DFT results

We ran r2SCAN on Ca5AgZn2 (No. 140) and found that its ε″ (interband, 0.5 eV) is 87, its ε″ (interband, 0.75 eV) is 47, its ε″ (interband, 1 eV) is 32, its ε″ (interband, 1.25 eV) is 18, its ε″ (interband, 1.5 eV) is 12 and its ε″ (interband, 2 eV) is 7.0.
We ran r2SCAN on Zr6RuIn2 (No. 189) and found that its ε″ (interband, 3 eV) is 15 and its ε″ (interband, 5 eV) is 9.1.
We ran r2SCAN on La2MgCoAl (P4/mmm) and found that its ε″ (interband, 3 eV) is 9.2 and its ε″ (interband, 5 eV) is 5.2.
When Hf4Bi2AsP (No. 164) is calculated with r2SCAN, the ε″ (interband, 3 eV) is 20 and the ε″ (interband, 5 eV) is 9.8.